Calculated properties

Task: estimate the rev-vdW-DF2 result for B_ad on Ni(111).
Answer: minimum bond length from adsorbed-species boron to surface nickel 1.85 angstrom